With r2SCAN+U, we obtain for Ca2ScMoO6 (P2_1/c) an absolute difference between majority- and minority-spin VBM energies of 1.98 eV and a spin splitting between the conduction band edges of 0.53 eV.
Calculations on CsBiCuBr6 (P1) with r2SCAN+U+rVV10 yield an absolute difference between majority- and minority-spin VBM energies of 0.03 eV and a spin splitting between the conduction band edges of 2.67 eV.
Calculations on RbCaMnCl5 (C2/c) with r2SCAN+U+rVV10 yield an absolute difference between majority- and minority-spin VBM energies of 0.73 eV and a spin splitting between the conduction band edges of 0.11 eV.
With r2SCAN, we obtain for InAl2CrS6 (C2/c) an absolute difference between majority- and minority-spin VBM energies of 0.03 eV and a spin splitting between the conduction band edges of 0.43 eV.
Calculations on Li2CrP2O7 (P2_1) with r2SCAN+U yield an absolute difference between majority- and minority-spin VBM energies of 2.62 eV and a spin splitting between the conduction band edges of 0.75 eV.
With r2SCAN, we obtain for KGd(CO3)F2 (Fddd) an absolute difference between majority- and minority-spin VBM energies of 0.04 eV and a spin splitting between the conduction band edges of 0.99 eV.
Calculations on NaCeP4O12 (P2_1/c) with r2SCAN+U yield an absolute difference between majority- and minority-spin VBM energies of 2.97 eV and a spin splitting between the conduction band edges of 0.88 eV.
Calculations on Eu2AlSbO7 (Imma) with r2SCAN yield an absolute difference between majority- and minority-spin VBM energies of 0.54 eV and a spin splitting between the conduction band edges of 3.12 eV.
With r2SCAN+U, we obtain for La3Np2O10 (P-1) an absolute difference between majority- and minority-spin VBM energies of 0.80 eV and a spin splitting between the conduction band edges of 0.52 eV.
Calculations on Na3Np2VN6 (C2/m) with r2SCAN yield an absolute difference between majority- and minority-spin VBM energies of 1.03 eV and a spin splitting between the conduction band edges of 0.59 eV.
With r2SCAN+U, we obtain for Tl4CdPu3O12 (Im-3m) an absolute difference between majority- and minority-spin VBM energies of 0.25 eV and a spin splitting between the conduction band edges of 0.83 eV.
With r2SCAN+U, we obtain for Sr2ScUO6 (P21/c) an absolute difference between majority- and minority-spin VBM energies of 1.29 eV and a spin splitting between the conduction band edges of 0.18 eV.
With r2SCAN+U, we obtain for PbPuO4 (Pbcm) an absolute difference between majority- and minority-spin VBM energies of 0.12 eV and a spin splitting between the conduction band edges of 0.81 eV.
Calculations on Ca5CoO6 (C2/m) with r2SCAN+U yield an absolute difference between majority- and minority-spin VBM energies of 0.12 eV and a spin splitting between the conduction band edges of 1.12 eV.
Calculations on KNiH9C2O10 (P-1) with r2SCAN+U yield an absolute difference between majority- and minority-spin VBM energies of 0.47 eV and a spin splitting between the conduction band edges of 0.71 eV.
With r2SCAN+rVV10, we obtain for FrCeS2 (P6_3/mmc) an absolute difference between majority- and minority-spin VBM energies of 2.06 eV and a spin splitting between the conduction band edges of 0.13 eV.
Calculations on C8H20N2NiO6 (P2_1/c) with r2SCAN+rVV10 yield an absolute difference between majority- and minority-spin VBM energies of 0.62 eV and a spin splitting between the conduction band edges of 1.16 eV.
Calculations on SrPtNpO6 (P-31c) with r2SCAN yield an absolute difference between majority- and minority-spin VBM energies of 0.03 eV and a spin splitting between the conduction band edges of 0.09 eV.
Calculations on Cs2BaNpF8 (I-4m2) with r2SCAN+U yield an absolute difference between majority- and minority-spin VBM energies of 1.81 eV and a spin splitting between the conduction band edges of 1.01 eV.
Calculations on C12H12NaO12Yb (C222_1) with r2SCAN+rVV10 yield an absolute difference between majority- and minority-spin VBM energies of 0.00 eV and a spin splitting between the conduction band edges of 2.43 eV.
With r2SCAN, we obtain for ordered Ba1.5Ca1.5MnN4 (P2_12_12_1) an absolute difference between majority- and minority-spin VBM energies of 1.31 eV and a spin splitting between the conduction band edges of 0.45 eV.
With r2SCAN, we obtain for Yb2O2(SO4) (C2/c) an absolute difference between majority- and minority-spin VBM energies of 0.44 eV and a spin splitting between the conduction band edges of 5.36 eV.
With r2SCAN+U, we obtain for BaMnMoO6 (P312) an absolute difference between majority- and minority-spin VBM energies of 0.17 eV and a spin splitting between the conduction band edges of 0.47 eV.
With r2SCAN, we obtain for Cs5PaF9 (Cmc2_1) an absolute difference between majority- and minority-spin VBM energies of 4.88 eV and a spin splitting between the conduction band edges of 0.48 eV.